compound & symmetry & system & functional & remark & result & experiment \\
\hline
Cu2Ag2In & Cm & - & r2SCAN+D4 & - & formation energy per atom 0.1 eV atom⁻¹ & - \\
tetragonal AgRuAu$_2$ & I$\bar{4}$m2 & - & OFR2 & - & mean atomic volume 16 Å³/atom & - \\
trigonal HfTi$_2$C$_3$ & P3m1 & - & PBEsol & - & bulk modulus 199 GPa & - \\
RbK₂OCl & P4/mbm & - & PBEsol & - & elastic constant C$_{33}$ 50.28 GPa; elastic constant C$_{44}$ 10.61 GPa; optical transition energy (median) 8.078 eV; Poisson's ratio (Hill) 0.260; polycrystalline longitudinal sound velocity 3.740 km s⁻¹; transverse elastic wave velocity in the polycrystal 2.131 km s⁻¹ & - \\
LaPdCo4 & Cmmm & - & PBEsol & - & mean atomic volume 15 Å³/atom & - \\
orthorhombic CaSeS & Cmcm & - & LDA & without LO-TO splitting & maximum zone-center phonon frequency (no LO-TO splitting) 319 cm-1 & - \\
orthorhombic GeSi$_5$C$_2$ & Pmm2 & +3.6% uniaxial strain along [100] & GFN1-xTB (tight binding) & - & lowest ω$_{opt}$(Γ) (< 0 if imaginary) 103.4 cm-1 & - \\
CdPbGeO4 & Pmc21 & - & PBEsol & - & average DOS within approximately ±0.4 eV of the Fermi level 0.135 states/eV per atom; Hill-averaged shear modulus G$_H$ 33.01 GPa; modulus of elasticity (Hill average) 85.11 GPa; Poisson's ratio (Hill) 0.289; polycrystalline longitudinal sound velocity 3.772 km s⁻¹; transverse elastic wave velocity in the polycrystal 2.054 km s⁻¹ & - \\
Ca2CdNSb & P4/mmm & - & HSE12 & - & mean atomic volume 21 Å³/atom & - \\
cubic YNi$_3$Al$_4$ & Im$\bar{3}$m & - & PBEsol & - & average DOS within approximately ±0.4 eV of the Fermi level 0.956 states/eV per atom; highest zone-center phonon frequency of the computed cell 434.8 cm-1 & - \\
cubic ZnSnF$_6$ & Fm$\bar{3}$m & - & PBEsol & - & Poisson's ratio (Hill) 0.335; polycrystalline longitudinal sound velocity 5.806 km s⁻¹; transverse elastic wave velocity in the polycrystal 2.890 km s⁻¹; elastic Debye temperature θ$_D$ 384.0 K & - \\
orthorhombic K$_2$NaLiZn$_2$Se$_4$ & C222 & - & LC-ωPBE & - & mean atomic volume 24 Å³/atom & - \\
monoclinic Mg$_2$Si$_2$P$_3$Bi & C2 & - & r2SCAN & - & mean atomic volume 23 Å³/atom & - \\
CuHf2P3 & P-4m2 & - & HSE06 & without LO-TO splitting & maximum zone-center phonon frequency (no LO-TO splitting) 331 cm-1 & - \\
layered LiNbO$_2$ & - & +2% uniaxial strain along [11-20] & PBEsol & without LO-TO splitting & maximum zone-center phonon frequency (no LO-TO splitting) 695 cm-1 & - \\
tetragonal Al$_3$N$_2$As & I$\bar{4}$m2 & - & PBEsol & - & mean atomic volume 14 Å³/atom & - \\
tetra-auricupride (AuCu) & - & +1% uniaxial strain along [110] & EAM (force field) & without LO-TO splitting & maximum zone-center phonon frequency (no LO-TO splitting) 197 cm-1 & - \\
orthorhombic Ga$_4$AlSb$_3$As$_2$ & Imm2 & - & r2SCAN & - & m$_h$* (harmonic average over directions) 0.102 m₀ & - \\
RbSbTe2 & R-3m & - & PBEsol on HSE06 bands + SOC & - & isotropic average of the electron mobility at room temperature 201.3 cm2/V·s; in-plane (basal) electron mobility at room temperature 275.8 cm2/V·s; mobility of electrons parallel to the c axis at room temperature 52.51 cm2/V·s & - \\
orthorhombic SrTiO$_3$ & Pnma & on the lattice of CaTiO3 & PBEsol & doubtful: two programs disagree under PBEsol & ε(0) 125 & unstrained SrTiO3 (Pm-3m): static permittivity 320 (bulk, paraelectric) \\
Ca4CdCuO6 & C2/m & - & PBEsol & - & magnetization M 0.1 μ_B/atom & - \\
wurtzite InP & P63mc & +4.5% shear strain between [11-20] and [0001] & PBEsol & - & lowest ω$_{opt}$(Γ) (< 0 if imaginary) 50.01 cm-1 & - \\
rhombohedral CsRbHCl & R3m & +0.8% biaxial strain in the (0001) plane & WC & - & strain energy E$_s$ 0.096 meV atom⁻¹; average of the two in-plane principal stresses (tension taken as positive) 0.150 GPa & - \\
trigonal In$_3$Sn$_2$ & P$\bar{3}$m1 & - & LDA & without LO-TO splitting & maximum zone-center phonon frequency (no LO-TO splitting) 122 cm-1 & - \\